{"formula": "BaCrLaO4", "sg": "I4mm", "xc": "r2SCAN+U", "n-type DOS effective mass [m_0]": 0.68, "conduction-band effective DOS at 300 K [cm⁻³]": 1.4e+19, "energy of the next same-spin conduction band above the lowest conduction band [eV]": 0.38, "hole mass [m_0]": 5.6, "mh* (DOS) [m_0]": 8.7, "effective DOS Nv (T = 300 K) [cm⁻³]": 6.4e+20}
{"formula": "cubic BaO3V", "xc": "hybrid DFT (HSE06)", "n-type DOS effective mass [m_0]": 0.54, "conduction-band effective DOS at 300 K [cm⁻³]": 9.9e+18, "hole mass [m_0]": 1.5, "mh* (DOS) [m_0]": 0.94, "effective DOS Nv (T = 300 K) [cm⁻³]": 2.3e+19}